compound; space group; case; functional; remark; calculated E_g^dir [eV]; experiment
ScInN2; P4/mmm; -; HSEsol; -; 2.010; -
rock-salt rubidium fluoride (001); -; d_slab = 11.2 Å; HSE06@PBE; -; 6.847; bulk RbF (rock salt, Fm-3m): band gap = 10.3 eV (mostly low-temperature values)
beta-Ga2O3; C2/m; -; HSE06@PBE; -; 4.013; smallest direct gap = 4.9 eV (β, ARPES)
beta-bismuth trifluoride (010); -; d_slab = 3.6 Å; DFT (PBEsol); -; 4.212; -
strontiofluorite (strontium fluoride); -; -; r2SCAN meta-GGA; -; 7.764; -
delafossite CuRhO2 (11-20); R-3m; d_slab = 9.2 Å; DFT (PBEsol); doubtful: the gap is so narrow that the bands may be crossed or inverted; 0.032; -
Al2NP (11-20); P3m1; d_slab = 3.5 Å; HSE06 hybrid DFT; -; 3.738; -
greenockite (cadmium sulfide); -; (10-10) facet, d_slab = 14.3 Å; revTPSS; -; 1.552; bulk CdS (P63mc): band gap = 2.4 eV (295 K)
rock-salt PbS; Fm-3m; -; HSE06@PBE; -; 0.501; smallest direct gap = 0.41 eV (rocksalt, 300 K, direct)
SnZnSe2; R3m; nanosheet, thickness of 2 layers; HSE06@PBE; -; 1.375; -
AgPS3 (010); C2/m; d_slab = 13.5 Å; HSE06@PBE; -; 2.780; -
wurtzite aluminum phosphide (10-10); P6_3mc; d_slab = 10.0 Å; r2SCAN+D3(BJ); -; 2.354; bulk AlP (phase not stated): smallest direct gap = 3.62 eV (77 K)